First-principles data

According to r²SCAN+rVV10//rev-vdW-DF2, cyclo[C(C(CH)(CH<sub>2</sub>))CCHC(CH<sub>3</sub>)CHCH]* + O* → cyclo[C(C(CH)(CH<sub>2</sub>))CCHC(CH<sub>2</sub>)CHCH]* + OH* on Ru(10-15) (remark: the same calculation in rev-vdW-DF2 missed its lab check) has an activation barrier from the separately adsorbed reactants of 1.74 eV. At the optB88-vdW//rev-vdW-DF2 level, the reaction Al(CH3)3* + MoOCl3* → Al(CH3)3Cl* + MoOCl2* on Mo(110) (remark: the same calculation in rev-vdW-DF2 missed its lab check; only an estimate, as no saddle converged) shows an activation barrier from the separately adsorbed reactants of 1.00 eV.